Computed values

compound	space group	theory	result
AgSn₅Te₆	C2/m	r²SCAN+rVV10	shear modulus 20.6 GPa; Young's modulus 54.2 GPa; lateral contraction ratio ν 0.32; crystallographic density Dx 6.74 g/cm3; bulk modulus B 49.4 GPa; universal anisotropy index A^U 1.6
ZrTe₂S₆	C2/m	r²SCAN + spin-orbit coupling	valence-band spin splitting Δv 0.00 meV; spin-splitting parameter α of the valence band 0.00 eV Å; spin splitting ΔCB 0.00 meV; linear spin-splitting coefficient of the conduction band 0.00 eV Å
Sc₂Ni₉Al	P4/mmm	r²SCAN	density of states at the Fermi energy 0.67 per eV per atom
C4H2ClN3O2	Pna21	r²SCAN+rVV10	energy above the convex hull 512 meV per atom; E_coh per atom 4.78 eV atom⁻¹; crystallographic density Dx 1.90 g/cm3
C₁₆H₂₆Cl₂CoN₂O₂	P-1	HSE06	computed direct gap Eg^dir 4.43 eV
CaCuO2	Cmcm	r²SCAN	stiffness coefficient c44 110 GPa; stiffness coefficient c55 26.0 GPa; stiffness coefficient c66 18.7 GPa
Ba₃NpS₆	R-3c	r²SCAN+rVV10	energy above the convex hull 83 meV per atom; E_coh per atom 5.01 eV atom⁻¹; crystallographic density Dx 4.61 g/cm3; ΔHf (incl. SOC) -2.020 eV atom⁻¹
MgScVO₄	C2/m	r²SCAN+U	electron effective mass me* along the b direction 14 mₑ; electron effective mass me* at 2° from c 17 mₑ